DFT (LDA) run on WMoRb₂Br₁₂ in R-3m, rhombohedral (remark: doubtful: it includes the strain energy of another functional's geometry) finished: energy of mixing ΔE_mix (reference states: RbWBr₆ and RbMoBr₆, both in space group R-3m) = -6.090 meV/atom